Computed values

- Sc4Ru3Al (10-11) (R-3m, rhombohedral), Sc-terminated, with Ru, Sc and Ru beneath: r2SCAN electron work function 3.20 eV
- Hf2ZrN2 (0001) (R-3m, rhombohedral), Hf-terminated, with N beneath: r2SCAN electron work function 4.66 eV
- Li4Ce3Ge4 (0 0 1) (Immm, orthorhombic), terminated by half a layer of Ce, with CeGe2 beneath: r2SCAN electron work function 2.27 eV
- MgZr3PdPt2In2 (Amm2), (131) surface, ending in 0.5 Pd (out of PdIn) over 2 Pt: r2SCAN electron work function 4.03 eV
- C14 NbCo2 (10-11) (P6_3/mmc, hexagonal), NbCo-terminated, with Co beneath: r2SCAN electron work function 4.23 eV
- Ti3CuO (Cmcm), (010) surface, ending in half a plane of O over Ti: r2SCAN electron work function 3.80 eV
- GdPd2Si (1 0 0) (Pnma, orthorhombic), Gd-terminated, with Si beneath: r2SCAN electron work function 2.85 eV
- Y2Co7 (10-11) (R-3m, rhombohedral), Co-terminated, with Y beneath: r2SCAN electron work function 3.18 eV
- Tm4Ni2InGe4 (2 0 1) (C2/m, monoclinic), Tm-terminated, with Ge beneath: r2SCAN electron work function 3.29 eV
- Ni3PdSi4 (1 0 0) (P2_1/m, monoclinic), terminated by Pd (out of Ni2Pd2), with Si beneath: r2SCAN electron work function 4.62 eV
- Nb4CoP (P4/mcc), (100) surface, ending in P over Nb: r2SCAN electron work function 4.53 eV
- PbO2 (1 0 0) (Pnma, orthorhombic), O-terminated, with O and Pb beneath: r2SCAN electron work function 7.15 eV
- orthorhombic Cr2B (1 1 1), Cr-terminated, with 2 Cr beneath: r2SCAN electron work function 3.81 eV; vs observed: Cr2B (Fddd): work function 2.46 eV (extrapolated to 0 K from linear high-temperature dependence)
- La2RuRh3P4 (0 0 1) (P-4m2, tetragonal), terminated by half a layer of La, with Rh beneath: r2SCAN electron work function 1.85 eV
- Cu2HgSnSe3S (1 1 0) (Cm, monoclinic), Hg-terminated, with Se beneath: r2SCAN electron work function 5.39 eV
- La3Co2Al3 (C2/m), (20-1) surface, ending in La over Al: r2SCAN electron work function 3.12 eV
- AuIn4S3 (Pmmn), (001) surface, ending in In over Au: r2SCAN+rVV10 electron work function 4.29 eV
- MgCuP (1 0 0) (Pnma, orthorhombic), Mg-terminated, with Cu beneath: r2SCAN electron work function 2.35 eV
- SrCu4SbP2 (1 0 0) (P4/mmm, tetragonal), terminated by half a layer of Cu2P2, with SrCu2Sb beneath: r2SCAN electron work function 4.87 eV
- CaZnSn (10-12) (P6_3mc, hexagonal), Sn-terminated, with Zn and 2 Ca beneath: r2SCAN electron work function 3.88 eV
- ZnFeIrO6 (0001) (P-31c, trigonal), Zn-terminated, with 3 O beneath: r2SCAN electron work function 5.07 eV
- Ti3TaO8 (P2), (010) surface, ending in 2 O over Ti: r2SCAN electron work function 4.07 eV
- Ca3Ag2In4 (2 0 -1) (C2/m, monoclinic), terminated by half a layer of Ca, with Ag beneath: r2SCAN electron work function 2.86 eV
- VMn2NiP2 (1 0 2) (Pmc2_1, orthorhombic), P-terminated, with Mn beneath: r2SCAN electron work function 4.36 eV